Calculated properties

r²SCAN gives α-Rb2C2O4 a stiffness coefficient c46 of 1.8 GPa.